Relaxed structures from a DFT study of Zr at the coincidence interface of Ru(0001) with Ti-terminated TiN(111)

They can include metastable forms and reference structures, such as a clean host or a free molecule. Learned potentials proposed many of the starting structures, and made any amorphous part.

A periodic cell (N39Ru95Ti52Zr), relaxed in r2SCAN with the first 42 atoms held:
187
Lattice="10.8172 0 0 -5.4086 9.368 0 5.4086 -3.1227 22.3658" pbc="T T T"
N 11.245 -1.65 18.346
N 12.058 1.209 18.323
N 4.123 1.935 18.346
N 9.988 3.342 18.346
N 8.332 -2.351 18.398
N 14.12 -0.964 18.357
N 6.186 -0.238 18.398
N 9.146 0.509 18.357
N 7.038 2.648 18.37
N 2.091 4.081 18.357
N 4.997 4.837 18.37
N 7.913 5.509 18.37
N 0.021 6.216 18.398
Ti 4.906 -1.505 19.528
Ti 7.875 -0.608 19.528
Ti 10.822 0.037 19.503
Ti 2.873 0.724 19.503
Ti 5.772 1.468 19.542
Ti 11.661 2.865 19.503
Ti 6.649 4.332 19.535
Ti 9.567 5.004 19.542
Ti 1.758 5.74 19.528
Ti 4.608 6.523 19.542
Ti 12.869 -2.195 19.551
Ti 8.705 2.208 19.551
Ti 3.782 3.613 19.551
Ru 5.323 3.512 21.736
Ru 8.022 3.593 21.736
Ru 6.603 5.89 21.736
Ru 10.685 -1.152 21.754
Ru 13.416 -1.059 21.762
Ru 3.972 1.2 21.754
Ru 6.758 1.179 21.762
Ru 9.415 1.167 21.762
Ru 12.058 1.209 21.77
Ru 2.526 3.518 21.762
Ru 10.7 3.578 21.754
Ru 3.865 5.813 21.762
Ru 9.325 6.002 21.762
Ru 8.022 -1.197 21.864
Ru 5.342 -1.083 21.864
Ru 1.175 5.907 21.864
Ru 5.272 0.411 1.525
Ru 7.974 0.441 1.532
Ru 3.948 2.767 1.546
Ru 6.634 2.772 1.515
Ru -0.088 5.112 1.532
Ru 2.607 5.134 1.523
Ru 5.295 5.128 1.514
Ru 8.007 5.111 1.521
Ru -1.463 7.431 1.531
Ru 1.236 7.459 1.507
Ru 3.931 7.49 1.532
Ru 2.587 0.405 1.578
Ru 10.675 0.45 1.587
Ru 1.263 2.788 1.577
Ru 9.354 2.788 1.55
Ru 6.635 7.457 1.551
Ru 3.944 -0.365 3.648
Ru 6.629 -0.357 3.631
Ru 5.293 1.989 3.641
Ru 7.99 2.012 3.63
Ru -1.467 4.348 3.646
Ru 3.943 4.34 3.638
Ru 6.641 4.34 3.639
Ru 1.246 4.357 3.65
Ru -2.827 6.676 3.646
Ru -0.111 6.683 3.646
Ru 2.572 6.686 3.626
Ru 5.289 6.678 3.63
Ru 1.229 -0.36 3.655
Ru 9.325 -0.342 3.673
Ru -0.127 2.021 3.656
Ru 2.599 1.996 3.666
Ru 2.585 0.43 5.78
Ru 5.287 0.436 5.811
Ru 7.96 0.468 5.766
Ru 10.703 0.463 5.759
Ru 1.233 2.795 5.782
Ru 3.952 2.782 5.808
Ru 6.643 2.792 5.809
Ru 9.332 2.796 5.814
Ru -0.125 5.134 5.816
Ru 2.589 5.125 5.809
Ru 5.289 5.118 5.809
Ru 7.98 5.127 5.814
Ru 3.925 7.432 5.767
Ru -1.484 7.458 5.815
Ru 1.237 7.474 5.822
Ru 6.614 7.459 5.817
Ru 3.919 -0.339 7.906
Ru 6.596 -0.338 7.947
Ru 12.06 -0.347 7.881
Ru 2.59 1.988 7.871
Ru 5.309 1.999 7.924
Ru 7.988 2.07 7.938
Ru 10.709 2.075 7.893
Ru 1.239 4.35 7.91
Ru 3.938 4.326 7.925
Ru 9.334 4.378 7.933
Ru 2.547 6.635 7.942
Ru 5.289 6.63 7.936
Ru -0.137 6.7 7.94
Ru 7.956 6.697 7.935
Zr 9.33 -0.346 8.018
Ru 6.629 4.343 7.96
Ru 2.528 0.412 9.969
Ru 1.306 2.79 9.965
Ru 5.253 0.383 10.059
Ru 10.705 0.571 10.113
Ru 3.951 2.684 10.062
Ru 6.67 2.803 10.096
Ru 9.401 2.871 10.074
Ru 2.581 5.09 10.075
Ru 5.255 5.082 10.099
Ru -0.07 5.173 10.074
Ru 7.955 5.178 10.095
Ru -1.507 7.491 10.077
Ru 1.228 7.491 10.068
Ru 6.506 7.515 10.069
Ru 7.903 0.509 10.212
Ru 3.872 7.451 10.203
Ti 5.023 -1.444 12.328
Ti 10.825 -0.113 12.344
Ti 2.991 0.782 12.306
Ti 5.856 1.478 12.288
Ti 8.715 2.132 12.318
Ti 0.728 2.907 12.309
Ti 3.74 3.653 12.297
Ti 6.657 4.328 12.302
Ti 9.522 5.045 12.282
Ti 1.644 5.793 12.332
Ti 4.588 6.445 12.307
Ti 7.529 7.192 12.288
Ti 7.913 -0.753 12.358
N 12.53 -0.477 13.445
N 2.467 2.435 13.435
N 9.568 -1.226 13.52
N 4.598 0.251 13.474
N 7.473 0.942 13.51
N 10.385 1.639 13.464
N 5.393 3.145 13.466
N 8.303 3.823 13.473
N 0.395 4.572 13.476
N 3.308 5.31 13.498
N 6.268 6.008 13.473
N -1.64 6.722 13.487
N 1.245 7.447 13.518
Ti 12.067 1.202 14.642
Ti 11.248 -1.686 14.686
Ti 3.336 -0.957 14.666
Ti 6.226 -0.241 14.687
Ti 9.148 0.484 14.693
Ti 4.155 1.934 14.67
Ti 7.051 2.638 14.685
Ti 9.975 3.361 14.679
Ti 2.072 4.087 14.668
Ti 4.99 4.821 14.682
Ti 7.919 5.52 14.678
Ti 0.002 6.238 14.685
Ti 2.907 6.974 14.7
N 12.908 -2.162 15.916
N 4.989 -1.442 15.939
N 7.894 -0.716 15.946
N 10.82 0.002 15.909
N 2.91 0.728 15.9
N 5.808 1.45 15.926
N 8.722 2.162 15.918
N 11.642 2.884 15.901
N 3.737 3.617 15.913
N 6.652 4.33 15.921
N 9.567 5.038 15.927
N 1.659 5.768 15.941
N 4.581 6.494 15.932
Ti 6.649 -1.915 17.203
Ti 9.565 -1.191 17.174
Ti 12.487 -0.472 17.155
Ti 4.565 0.246 17.169
Ti 7.47 0.968 17.168
Ti 10.394 1.678 17.156
Ti 2.483 2.417 17.154
Ti 5.385 3.137 17.16
Ti 8.316 3.83 17.159
Ti 0.413 4.567 17.17
Ti 3.329 5.299 17.164
Ti 6.25 6.02 17.159
Ti 9.152 6.721 17.163

A periodic cell (N39Ru95Ti52Zr), relaxed in r2SCAN with the first 42 atoms held:
187
Lattice="10.8172 0 0 -5.4086 9.368 0 5.4086 -3.1227 22.3658" pbc="T T T"
N 11.245 -1.65 18.346
N 12.058 1.209 18.323
N 4.123 1.935 18.346
N 9.988 3.342 18.346
N 8.332 -2.351 18.398
N 14.12 -0.964 18.357
N 6.186 -0.238 18.398
N 9.146 0.509 18.357
N 7.038 2.648 18.37
N 2.091 4.081 18.357
N 4.997 4.837 18.37
N 7.913 5.509 18.37
N 0.021 6.216 18.398
Ti 4.906 -1.505 19.528
Ti 7.875 -0.608 19.528
Ti 10.822 0.037 19.503
Ti 2.873 0.724 19.503
Ti 5.772 1.468 19.542
Ti 11.661 2.865 19.503
Ti 6.649 4.332 19.535
Ti 9.567 5.004 19.542
Ti 1.758 5.74 19.528
Ti 4.608 6.523 19.542
Ti 12.869 -2.195 19.551
Ti 8.705 2.208 19.551
Ti 3.782 3.613 19.551
Ru 5.323 3.512 21.736
Ru 8.022 3.593 21.736
Ru 6.603 5.89 21.736
Ru 10.685 -1.152 21.754
Ru 13.416 -1.059 21.762
Ru 3.972 1.2 21.754
Ru 6.758 1.179 21.762
Ru 9.415 1.167 21.762
Ru 12.058 1.209 21.77
Ru 2.526 3.518 21.762
Ru 10.7 3.578 21.754
Ru 3.865 5.813 21.762
Ru 9.325 6.002 21.762
Ru 8.022 -1.197 21.864
Ru 5.342 -1.083 21.864
Ru 1.175 5.907 21.864
Ru 5.267 0.41 1.524
Ru 7.961 0.44 1.524
Ru 3.939 2.769 1.543
Ru 6.626 2.77 1.519
Ru 9.344 2.786 1.543
Ru -0.096 5.112 1.532
Ru 2.598 5.136 1.531
Ru 5.285 5.128 1.516
Ru 7.998 5.108 1.518
Ru -1.472 7.432 1.534
Ru 1.226 7.458 1.505
Ru 3.922 7.485 1.534
Ru 2.573 0.404 1.586
Ru 10.671 0.448 1.587
Ru 1.253 2.787 1.585
Ru 6.622 7.457 1.552
Ru 3.936 -0.374 3.633
Ru 6.618 -0.352 3.643
Ru 9.299 -0.352 3.638
Ru 5.282 1.987 3.639
Ru 7.967 2 3.639
Ru -1.483 4.348 3.641
Ru 3.927 4.342 3.641
Ru 6.623 4.334 3.64
Ru -2.83 6.672 3.633
Ru -0.131 6.68 3.648
Ru 2.567 6.689 3.646
Ru 5.249 6.678 3.635
Ru 1.206 -0.354 3.686
Ru -0.138 2.02 3.656
Ru 2.577 2.003 3.655
Ru 1.229 4.353 3.656
Ru 10.626 0.456 5.748
Ru 2.584 0.447 5.75
Ru 5.261 0.434 5.811
Ru 7.955 0.443 5.814
Ru 1.208 2.777 5.795
Ru 3.926 2.779 5.8
Ru 6.613 2.787 5.818
Ru 9.308 2.802 5.8
Ru -0.154 5.131 5.813
Ru 2.568 5.124 5.814
Ru 5.26 5.117 5.812
Ru 7.958 5.124 5.808
Ru 6.599 7.422 5.764
Ru -1.52 7.466 5.826
Ru 1.203 7.465 5.819
Ru 3.909 7.469 5.828
Ru 3.923 -0.346 7.926
Ru 6.592 -0.329 7.94
Ru 9.243 -0.344 7.944
Ru 2.576 2.029 7.881
Ru 5.265 1.993 7.929
Ru 7.971 2.023 7.925
Ru 10.639 2.069 7.901
Ru 1.202 4.348 7.903
Ru 3.912 4.314 7.928
Ru 9.29 4.372 7.921
Ru -0.175 6.697 7.938
Ru 2.541 6.674 7.942
Ru 7.953 6.655 7.935
Zr 11.977 -0.345 7.97
Ru 6.598 4.35 7.958
Ru 5.198 6.62 7.951
Ru 1.233 2.776 9.953
Ru 2.423 0.4 10.106
Ru 5.218 0.378 10.077
Ru 7.887 0.458 10.06
Ru 10.488 0.598 10.121
Ru 3.911 2.68 10.068
Ru 6.634 2.787 10.096
Ru 9.355 2.904 10.069
Ru 2.532 5.092 10.075
Ru 5.216 5.056 10.104
Ru -0.103 5.167 10.064
Ru 7.908 5.168 10.107
Ru -1.557 7.477 10.08
Ru 1.181 7.481 10.062
Ru 3.82 7.502 10.083
Ru 6.476 7.453 10.191
Ti 5.029 -1.437 12.332
Ti 7.926 -0.753 12.334
Ti 10.911 -0.116 12.322
Ti 3.031 0.785 12.319
Ti 5.864 1.481 12.289
Ti 8.723 2.116 12.293
Ti 0.761 2.898 12.31
Ti 3.76 3.659 12.3
Ti 6.673 4.324 12.305
Ti 9.532 5.043 12.289
Ti 1.653 5.797 12.323
Ti 4.612 6.453 12.297
Ti 7.54 7.192 12.315
N 2.489 2.436 13.441
N 9.593 -1.215 13.486
N 12.561 -0.476 13.484
N 4.618 0.247 13.5
N 7.491 0.936 13.489
N 10.409 1.637 13.452
N 5.407 3.145 13.47
N 8.321 3.813 13.467
N 0.405 4.572 13.471
N 3.325 5.316 13.49
N 6.276 6.005 13.474
N -1.622 6.72 13.496
N 1.261 7.453 13.509
Ti 11.252 -1.688 14.692
Ti 3.356 -0.961 14.683
Ti 6.25 -0.239 14.684
Ti 9.169 0.479 14.668
Ti 12.085 1.208 14.655
Ti 4.173 1.938 14.68
Ti 7.069 2.632 14.676
Ti 9.986 3.357 14.674
Ti 2.084 4.095 14.665
Ti 5 4.824 14.684
Ti 7.928 5.516 14.685
Ti 0.019 6.239 14.684
Ti 2.92 6.978 14.688
N 12.915 -2.165 15.921
N 5.003 -1.443 15.941
N 7.907 -0.715 15.939
N 10.827 0.003 15.907
N 2.92 0.729 15.908
N 5.821 1.449 15.927
N 8.733 2.158 15.913
N 11.65 2.886 15.9
N 3.744 3.619 15.914
N 6.66 4.326 15.92
N 9.576 5.037 15.924
N 1.671 5.772 15.937
N 4.587 6.496 15.928
Ti 6.654 -1.916 17.2
Ti 9.568 -1.19 17.17
Ti 12.49 -0.472 17.156
Ti 4.569 0.246 17.17
Ti 7.476 0.969 17.164
Ti 10.395 1.677 17.154
Ti 2.487 2.418 17.156
Ti 5.392 3.137 17.159
Ti 8.32 3.83 17.157
Ti 0.418 4.565 17.168
Ti 3.334 5.301 17.162
Ti 6.255 6.02 17.163
Ti 9.157 6.717 17.168

A periodic cell (N39Ru95Ti52Zr), relaxed in r2SCAN with the first 42 atoms held:
187
Lattice="10.8172 0 0 -5.4086 9.368 0 5.4086 -3.1227 22.3658" pbc="T T T"
N 11.245 -1.65 18.346
N 12.058 1.209 18.323
N 4.123 1.935 18.346
N 9.988 3.342 18.346
N 8.332 -2.351 18.398
N 14.12 -0.964 18.357
N 6.186 -0.238 18.398
N 9.146 0.509 18.357
N 7.038 2.648 18.37
N 2.091 4.081 18.357
N 4.997 4.837 18.37
N 7.913 5.509 18.37
N 0.021 6.216 18.398
Ti 4.906 -1.505 19.528
Ti 7.875 -0.608 19.528
Ti 10.822 0.037 19.503
Ti 2.873 0.724 19.503
Ti 5.772 1.468 19.542
Ti 11.661 2.865 19.503
Ti 6.649 4.332 19.535
Ti 9.567 5.004 19.542
Ti 1.758 5.74 19.528
Ti 4.608 6.523 19.542
Ti 12.869 -2.195 19.551
Ti 8.705 2.208 19.551
Ti 3.782 3.613 19.551
Ru 5.323 3.512 21.736
Ru 8.022 3.593 21.736
Ru 6.603 5.89 21.736
Ru 10.685 -1.152 21.754
Ru 13.416 -1.059 21.762
Ru 3.972 1.2 21.754
Ru 6.758 1.179 21.762
Ru 9.415 1.167 21.762
Ru 12.058 1.209 21.77
Ru 2.526 3.518 21.762
Ru 10.7 3.578 21.754
Ru 3.865 5.813 21.762
Ru 9.325 6.002 21.762
Ru 8.022 -1.197 21.864
Ru 5.342 -1.083 21.864
Ru 1.175 5.907 21.864
Ru 5.281 0.405 1.528
Ru 7.979 0.436 1.537
Ru 3.956 2.761 1.545
Ru 6.642 2.764 1.517
Ru 9.361 2.78 1.544
Ru -0.079 5.105 1.528
Ru 2.616 5.131 1.527
Ru 5.301 5.123 1.517
Ru 8.014 5.104 1.516
Ru -1.455 7.425 1.523
Ru 1.244 7.453 1.497
Ru 3.938 7.48 1.525
Ru 6.641 7.452 1.542
Ru 2.593 0.4 1.579
Ru 10.688 0.445 1.582
Ru 1.27 2.781 1.581
Ru 3.957 -0.376 3.642
Ru 6.65 -0.362 3.637
Ru 9.341 -0.353 3.644
Ru 5.31 1.976 3.637
Ru 8.002 1.994 3.642
Ru -1.45 4.341 3.635
Ru 3.956 4.332 3.639
Ru 6.653 4.332 3.632
Ru -2.81 6.663 3.634
Ru -0.098 6.666 3.635
Ru 2.598 6.676 3.641
Ru 5.295 6.669 3.637
Ru 1.241 -0.364 3.662
Ru -0.107 2.002 3.665
Ru 2.613 1.986 3.665
Ru 1.263 4.346 3.65
Ru 2.609 0.416 5.779
Ru 5.305 0.434 5.793
Ru 8.006 0.432 5.813
Ru 10.714 0.445 5.772
Ru 1.258 2.773 5.795
Ru 3.98 2.763 5.813
Ru 6.65 2.776 5.792
Ru 9.374 2.789 5.782
Ru -0.103 5.114 5.811
Ru 2.616 5.113 5.822
Ru 5.308 5.1 5.812
Ru 8.004 5.111 5.803
Ru -1.461 7.436 5.8
Ru 1.256 7.436 5.786
Ru 3.946 7.433 5.791
Ru 6.65 7.432 5.794
Ru 3.958 -0.373 7.881
Ru 6.644 -0.383 7.877
Ru 9.399 -0.368 7.857
Ru 12.056 -0.367 7.852
Ru 2.635 1.967 7.874
Ru 5.35 1.966 7.942
Ru 8.036 2.038 7.887
Ru 10.709 2.01 7.901
Ru 1.267 4.329 7.908
Ru 3.969 4.3 7.93
Ru 6.661 4.327 7.938
Ru 9.36 4.349 7.921
Ru -0.104 6.672 7.921
Ru 5.293 6.654 7.914
Ru 7.986 6.67 7.921
Ru 2.604 6.677 7.954
Ru 2.594 0.366 9.938
Zr 8.038 0.508 10.004
Ru 10.808 0.505 9.995
Ru 1.33 2.759 9.962
Ru 5.245 0.343 10.092
Ru 3.995 2.651 10.071
Ru 6.663 2.823 10.119
Ru 9.503 2.909 10.104
Ru -0.023 5.145 10.059
Ru 2.615 5.103 10.072
Ru 5.294 5.086 10.092
Ru 7.99 5.14 10.086
Ru -1.458 7.447 10.055
Ru 1.229 7.389 10.074
Ru 3.927 7.425 10.082
Ru 6.548 7.496 10.053
Ti 5.012 -1.424 12.336
Ti 10.785 -0.093 12.321
Ti 2.966 0.797 12.298
Ti 5.822 1.505 12.302
Ti 0.715 2.92 12.309
Ti 3.722 3.658 12.293
Ti 6.645 4.344 12.319
Ti 9.519 5.066 12.287
Ti 1.629 5.788 12.34
Ti 4.586 6.443 12.308
Ti 7.522 7.2 12.286
Ti 7.883 -0.784 12.431
Ti 8.696 2.183 12.352
N 12.502 -0.467 13.431
N 2.452 2.442 13.439
N 9.554 -1.229 13.511
N 4.575 0.263 13.484
N 7.452 0.947 13.507
N 10.37 1.65 13.461
N 5.378 3.159 13.477
N 8.299 3.844 13.486
N 0.384 4.58 13.485
N 3.304 5.313 13.501
N 6.259 6.02 13.474
N -1.65 6.735 13.492
N 1.23 7.448 13.532
Ti 12.05 1.207 14.639
Ti 11.228 -1.676 14.676
Ti 3.318 -0.953 14.666
Ti 6.211 -0.227 14.699
Ti 9.133 0.488 14.693
Ti 4.136 1.941 14.673
Ti 7.043 2.636 14.686
Ti 9.97 3.371 14.686
Ti 2.065 4.091 14.67
Ti 4.979 4.827 14.689
Ti 7.911 5.532 14.682
Ti -0.005 6.248 14.689
Ti 2.9 6.971 14.71
N 12.898 -2.155 15.916
N 4.979 -1.436 15.941
N 7.887 -0.712 15.949
N 10.812 0.006 15.906
N 2.899 0.733 15.901
N 5.799 1.456 15.931
N 8.716 2.166 15.922
N 11.637 2.887 15.904
N 3.73 3.621 15.916
N 6.647 4.333 15.923
N 9.56 5.045 15.931
N 1.653 5.77 15.945
N 4.577 6.498 15.933
Ti 6.646 -1.913 17.205
Ti 9.563 -1.188 17.174
Ti 12.483 -0.469 17.153
Ti 4.559 0.247 17.171
Ti 7.468 0.971 17.172
Ti 10.39 1.679 17.156
Ti 2.479 2.419 17.155
Ti 5.382 3.14 17.163
Ti 8.311 3.832 17.16
Ti 0.412 4.569 17.172
Ti 3.326 5.301 17.168
Ti 6.248 6.023 17.162
Ti 9.15 6.723 17.166

A slab (N39Ru95Ti52Zr, net moment 8.2 μB), relaxed in r2SCAN with the first 42 atoms held:
187
Lattice="10.8172 0 0 -5.4086 9.368 0 0 0 33.02" pbc="T T F"
N 9.146 0.509 12.517
N 1.241 1.209 12.483
N 4.123 1.935 12.506
N 7.038 2.648 12.53
N -0.829 3.342 12.506
N 2.091 4.081 12.517
N 4.997 4.837 12.53
N -2.904 5.509 12.53
N 5.836 7.718 12.506
N -2.106 8.404 12.517
N 0.021 6.216 12.559
N 2.923 7.017 12.559
N 0.777 9.129 12.559
Ti 0.005 0.037 13.664
Ti 2.873 0.724 13.664
Ti 5.772 1.468 13.702
Ti 8.705 2.208 13.712
Ti 0.844 2.865 13.664
Ti 3.782 3.613 13.712
Ti 6.649 4.331 13.696
Ti -1.25 5.003 13.702
Ti 1.758 5.74 13.688
Ti 4.608 6.523 13.702
Ti -3.357 7.173 13.712
Ti -0.503 7.863 13.688
Ti 2.466 8.76 13.688
Ru 1.241 1.209 15.93
Ru 3.972 1.2 15.915
Ru 6.758 1.179 15.923
Ru 9.415 1.167 15.922
Ru 2.525 3.518 15.922
Ru 5.323 3.512 15.897
Ru -0.117 3.578 15.915
Ru 8.022 3.593 15.897
Ru 3.865 5.813 15.923
Ru 6.602 5.89 15.897
Ru -1.492 6.002 15.923
Ru 5.276 8.216 15.915
Ru -2.811 8.309 15.922
Ru 1.175 5.907 16.024
Ru 2.613 8.171 16.024
Ru -0.067 8.285 16.024
Ti 10.809 0.005 6.503
Ti 2.908 0.729 6.503
Ti 5.819 1.448 6.503
Ti 8.728 2.169 6.502
Ti 0.822 2.892 6.503
Ti 3.737 3.613 6.502
Ti 6.649 4.332 6.5
Ti -1.256 5.054 6.503
Ti 1.656 5.774 6.507
Ti 4.568 6.492 6.503
Ti -3.335 7.213 6.502
Ti -0.422 7.935 6.507
Ti 2.488 8.654 6.507
N 4.569 0.247 7.622
N 7.478 0.968 7.622
N -0.425 1.689 7.617
N 2.49 2.412 7.617
N 5.4 3.132 7.618
N 8.313 3.849 7.619
N 0.41 4.572 7.622
N 3.322 5.296 7.622
N 6.236 6.013 7.618
N -1.669 6.731 7.622
N 1.241 7.454 7.625
N 4.152 8.175 7.622
N -3.75 8.894 7.617
Ti 9.142 0.491 8.828
Ti 1.241 1.209 8.821
Ti 4.154 1.928 8.83
Ti 7.062 2.649 8.828
Ti -0.838 3.372 8.83
Ti 2.078 4.093 8.828
Ti 4.987 4.816 8.828
Ti -2.917 5.53 8.829
Ti -0.003 6.252 8.837
Ti 2.905 6.977 8.837
Ti 5.816 7.695 8.83
Ti -2.088 8.41 8.828
Ti 0.822 9.133 8.837
N 10.809 0.006 10.069
N 2.907 0.728 10.069
N 5.812 1.45 10.081
N 8.722 2.166 10.075
N 0.824 2.892 10.069
N 3.738 3.619 10.075
N 6.649 4.332 10.078
N -1.253 5.047 10.081
N 1.66 5.777 10.089
N 4.573 6.498 10.081
N -3.329 7.209 10.075
N -0.421 7.93 10.089
N 2.484 8.656 10.089
Ti 4.563 0.242 11.334
Ti 7.467 0.97 11.333
Ti -0.428 1.68 11.323
Ti 2.483 2.419 11.323
Ti 5.387 3.138 11.325
Ti 8.314 3.834 11.324
Ti 0.416 4.57 11.335
Ti 3.329 5.304 11.333
Ti 6.246 6.021 11.325
Ti -1.666 6.72 11.332
Ti 4.15 8.183 11.334
Ti -3.742 8.895 11.323
Ti 1.241 7.454 11.361
Ru -0.113 2.002 18.044
Ru 2.602 1.982 18.043
Ru 6.649 4.331 18.03
Ru -4.182 9.008 18.043
Ru 5.324 1.982 18.056
Ru 8.02 2.01 18.056
Ru 1.228 4.331 18.071
Ru 3.949 4.305 18.053
Ru -1.476 4.359 18.055
Ru 2.587 6.648 18.111
Ru -2.842 6.681 18.073
Ru -0.135 6.691 18.111
Ru 5.275 6.652 18.056
Ru -1.46 9.024 18.072
Ru 1.263 9.025 18.111
Ru 3.951 9.006 18.073
Ru 1.236 1.207 20.153
Ru 3.95 1.214 20.166
Ru 6.66 1.221 20.178
Ru 9.357 1.212 20.17
Ru -0.123 3.549 20.166
Ru 2.592 3.541 20.166
Ru 5.303 3.544 20.162
Ru 8 3.556 20.177
Ru -1.483 5.895 20.176
Ru 1.232 5.889 20.192
Ru 3.948 5.877 20.172
Ru 6.642 5.888 20.166
Ru -2.824 8.237 20.168
Ru -0.114 8.244 20.205
Ru 2.601 8.231 20.199
Ru 5.3 8.226 20.179
Ru -0.116 1.988 22.324
Ru 2.588 1.987 22.32
Ru 5.297 1.988 22.329
Ru 8.002 1.993 22.34
Ru -1.471 4.333 22.325
Ru 1.237 4.327 22.321
Ru 3.941 4.327 22.323
Ru 6.65 4.332 22.312
Ru -0.12 6.677 22.325
Ru 2.591 6.675 22.329
Ru 5.295 6.677 22.325
Ru -4.174 9.013 22.322
Ru -1.468 9.013 22.322
Ru 1.238 9.017 22.341
Ru 3.948 9.015 22.338
Ru -2.822 6.676 22.36
Ru 3.942 1.211 24.45
Ru -0.113 3.547 24.45
Ru 5.293 3.548 24.448
Ru 3.94 5.889 24.447
Ru 1.237 1.211 24.45
Ru 6.647 1.209 24.471
Ru 9.351 1.207 24.472
Ru 2.589 3.55 24.457
Ru 7.997 3.563 24.485
Ru -1.474 5.895 24.468
Ru 1.24 5.891 24.452
Ru 6.653 5.893 24.469
Ru -2.817 8.227 24.473
Ru -0.126 8.229 24.489
Ru 2.592 8.235 24.475
Ru 5.307 8.227 24.488
Ru -0.119 1.985 26.515
Ru 2.593 1.967 26.494
Ru 5.301 1.988 26.515
Ru 7.999 2.02 26.528
Ru -1.427 4.251 26.525
Ru 1.217 4.343 26.494
Ru 3.965 4.342 26.496
Ru 6.607 4.251 26.526
Ru -0.025 6.68 26.525
Ru 2.59 6.676 26.514
Ru 5.207 6.675 26.525
Ru 1.216 9 26.526
Ru 3.97 8.999 26.526
Ru -4.215 9.09 26.526
Ru -1.415 9.091 26.525
Zr -2.821 6.672 26.886
